B2GP-PLYP-D3(BJ)//ωB97X-D3(BJ) predicts that the gas-phase dissociative ionization e⁻ + Ni(PMe3) → Ni⁺ + PMe3 + 2 e⁻ (remark: not checked against measurements; a ground state's spin is unsure) has a reaction threshold energy from thermochemistry at 0 K of 10.00 eV. PBE0-D3(BJ)//ωB97X-D3(BJ) gives the gas-phase dissociative ionization e⁻ + GaH(NMe2) → Ga(NMe2)⁺ + H + 2 e⁻ (remark: not checked against measurements) a reaction threshold energy from thermochemistry at 0 K of 8.59 eV. B2GP-PLYP-D3(BJ)//ωB97X-D3(BJ) predicts that the gas-phase dissociative ionization e⁻ + S(OMe)2 → S(OMe) + OCH3⁺ (rearranged) + 2 e⁻ (remark: not checked against measurements) has a reaction threshold energy from thermochemistry at 0 K of 9.83 eV. CCSD(T)//ωB97X-D3(BJ) gives the gas-phase dissociative ionization e⁻ + SiMeCl2 → SiMeCl + Cl⁺ + 2 e⁻ (remark: not checked against measurements) a reaction threshold energy from thermochemistry at 0 K of 16.19 eV. B2GP-PLYP-D3(BJ)//ωB97X-D3(BJ) gives the gas-phase ion-pair formation e⁻ + BCl3(py) → BCl2(py)⁺ + Cl⁻ + e⁻ (py: pyridine) (remark: not checked against measurements) a reaction threshold energy from thermochemistry at 0 K of 6.14 eV. r2SCAN-D4//ωB97X-D3(BJ) gives the gas-phase dissociative ionization e⁻ + Si(NH2)(NMe2) → Si(NH2)⁺ + NMe2 + 2 e⁻ (remark: not checked against measurements) a reaction threshold energy from thermochemistry at 0 K of 10.50 eV. ωB97M-V//ωB97X-D3(BJ) gives dissociative electron capture by gaseous SnBr<sub>3</sub>I to give SnBr<sub>2</sub>I + Br⁻ (remark: not checked against measurements) a reaction threshold energy from thermochemistry at 0 K of -0.38 eV. r2SCAN-D4//ωB97X-D3(BJ) gives the gas-phase ion-pair formation e⁻ + SiH3(hmds) → SiH3⁻ + hmds⁺ (rearranged) + e⁻ (hmds: bis(trimethylsilyl)amido) (remark: not checked against measurements) a reaction threshold energy from thermochemistry at 0 K of 8.72 eV. r2SCAN-D4//ωB97X-D3(BJ) gives the gas-phase ion-pair dissociation e⁻ + FeH<sub>2</sub>(CO) → FeH(CO)⁺ + H⁻ + e⁻ (remark: not checked against measurements; a ground state's spin is unsure) a reaction threshold energy from thermochemistry at 0 K of 9.24 eV. B2GP-PLYP-D3(BJ)//ωB97X-D3(BJ) predicts that the gas-phase electron-impact dissociative ionization Te(NCO)<sub>2</sub> + e⁻ → NCO⁺ + Te(NCO) + 2e⁻ (remark: not checked against measurements) has a reaction threshold energy from thermochemistry at 0 K of 14.30 eV. B2GP-PLYP-D3(BJ)//ωB97X-D3(BJ) predicts that the gas-phase ion-pair process e⁻ + ZrO(OH) → ZrO⁺ + OH⁻ + e⁻ (remark: not checked against measurements) has a reaction threshold energy from thermochemistry at 0 K of 10.19 eV. r2SCAN-D4//ωB97X-D3(BJ) gives the gas-phase dissociative ionization e⁻ + Sb(NMe2)3 → Sb(NMe2)2⁺ + NMe2 + 2 e⁻ (remark: not checked against measurements) a reaction threshold energy from thermochemistry at 0 K of 8.02 eV. ωB97M-V//ωB97X-D3(BJ) predicts that Br-atom loss on electron ionization of gaseous WOBr<sub>3</sub> (products: WOBr<sub>2</sub>⁺ + Br + 2 e⁻) (remark: not checked against measurements) has a reaction threshold energy from thermochemistry at 0 K of 11.67 eV. B2GP-PLYP-D3(BJ)//ωB97X-D3(BJ) gives the gas-phase ion-pair dissociation e⁻ + HfS<sub>2</sub> → HfS⁺ + S⁻ + e⁻ (remark: not checked against measurements) a reaction threshold energy from thermochemistry at 0 K of 10.10 eV. B2GP-PLYP-D3(BJ)//ωB97X-D3(BJ) predicts that the gas-phase ion-pair formation e⁻ + Ir(CO)3(NO) → Ir(CO)2(NO)⁻ + CO⁺ + e⁻ (remark: not checked against measurements; spin-contaminated) has a reaction threshold energy from thermochemistry at 0 K of 13.80 eV. ωB97M-V//ωB97X-D3(BJ) predicts that SiFI₂⁻ formation by electron attachment to gas-phase SiFBrI₂ with loss of a neutral bromine atom (remark: not checked against measurements) has a reaction threshold energy from thermochemistry at 0 K of 0.55 eV. B2GP-PLYP-D3(BJ)//ωB97X-D3(BJ) predicts that the gas-phase dissociative ionization e⁻ + MoClBr4 → MoBr4 + Cl⁺ + 2 e⁻ (remark: not checked against measurements) has a reaction threshold energy from thermochemistry at 0 K of 14.94 eV. r2SCAN-D4//ωB97X-D3(BJ) gives the gas-phase ion-pair dissociation e⁻ + SiHCl<sub>3</sub> → SiCl<sub>3</sub>⁺ + H⁻ + e⁻ (remark: not checked against measurements) a reaction threshold energy from thermochemistry at 0 K of 10.97 eV. ωB97M-V//ωB97X-D3(BJ) gives the gas-phase ion-pair formation e⁻ + Sn(OH)2 → Sn(OH)⁺ + OH⁻ + e⁻ (remark: not checked against measurements) a reaction threshold energy from thermochemistry at 0 K of 9.06 eV. r2SCAN-D4//ωB97X-D3(BJ) predicts that formation of a rearranged SbOBr<sub>2</sub>⁺ ion via e⁻ + SbOBr<sub>3</sub> → SbOBr<sub>2</sub>⁺ + Br + 2e⁻ in the gas phase (remark: not checked against measurements) has a reaction threshold energy from thermochemistry at 0 K of 11.05 eV. PBE0-D3(BJ)//ωB97X-D3(BJ) gives the gas-phase dissociative ionization e⁻ + HfCp(OH) → HfCp⁺ + OH + 2 e⁻ (remark: not checked against measurements; a ground state's spin is unsure) a reaction threshold energy from thermochemistry at 0 K of 11.52 eV. ωB97M-V//ωB97X-D3(BJ) predicts that the dissociative attachment of a free electron to TaCl<sub>2</sub>Br<sub>3</sub> (gas phase, products TaCl<sub>2</sub>Br<sub>2</sub>⁻ and Br) (remark: not checked against measurements; far from the other functionals) has a reaction threshold energy from thermochemistry at 0 K of 0.60 eV. r2SCAN-D4//ωB97X-D3(BJ) predicts that the gas-phase dissociative electron attachment e⁻ + MgHEt → MgEt + H⁻ (remark: not checked against measurements) has a reaction threshold energy from thermochemistry at 0 K of 2.11 eV. PBE0-D3(BJ)//ωB97X-D3(BJ) gives H⁻ formation from gaseous As(O)H<sub>2</sub> by electron-induced ion-pair dissociation, leaving a rearranged As(O)H⁺ fragment (remark: not checked against measurements) a reaction threshold energy from thermochemistry at 0 K of 9.30 eV. r2SCAN-D4//ωB97X-D3(BJ) predicts that the gas-phase ion-pair formation e⁻ + AsH(tBu) → As(tBu)⁺ (rearranged) + H⁻ + e⁻ (remark: not checked against measurements) has a reaction threshold energy from thermochemistry at 0 K of 10.01 eV. PBE0-D3(BJ)//ωB97X-D3(BJ) predicts that the gas-phase dissociative electron attachment e⁻ + Mg(thd)2 → Mg(thd) + thd⁻ (thd: 2,2,6,6-tetramethyl-3,5-heptanedionato) (remark: not checked against measurements) has a reaction threshold energy from thermochemistry at 0 K of 2.59 eV. ωB97M-V//ωB97X-D3(BJ) predicts that the dissociative attachment of a free electron to BH(NH<sub>2</sub>)<sub>2</sub> (gas phase, products B(NH<sub>2</sub>)<sub>2</sub>⁻ and H) (remark: not checked against measurements) has a reaction threshold energy from thermochemistry at 0 K of 4.56 eV. CCSD(T)//ωB97X-D3(BJ) predicts that the gas-phase electron-impact dissociative ionization MoOBr<sub>2</sub> + e⁻ → O⁺ + MoBr<sub>2</sub> + 2e⁻ (remark: not checked against measurements; some of this molecule's thresholds have a large triples correction) has a reaction threshold energy from thermochemistry at 0 K of 20.28 eV. PBE0-D3(BJ)//ωB97X-D3(BJ) gives the gas-phase ion-pair formation e⁻ + BMe2(NEt2) → BMe(NEt2)⁺ + CH3⁻ + e⁻ (remark: not checked against measurements) a reaction threshold energy from thermochemistry at 0 K of 9.75 eV. CCSD(T)//ωB97X-D3(BJ) predicts that the gas-phase EI fragmentation pathway AlCl₂(PH₃) + e⁻ → [AlCl₂]⁺ + PH₃ + 2e⁻ (remark: not checked against measurements) has a reaction threshold energy from thermochemistry at 0 K of 8.34 eV. ωB97M-V//ωB97X-D3(BJ) predicts that the gas-phase dissociative electron attachment e⁻ + HfCp2Me → HfCpMe⁻ + Cp (remark: not checked against measurements) has a reaction threshold energy from thermochemistry at 0 K of 4.33 eV. PBE0-D3(BJ)//ωB97X-D3(BJ) predicts that the gas-phase electron-impact dissociative ionization MnH(CO)<sub>5</sub> + e⁻ → CO⁺ + MnH(CO)<sub>4</sub> + 2e⁻ (remark: not checked against measurements) has a reaction threshold energy from thermochemistry at 0 K of 15.92 eV.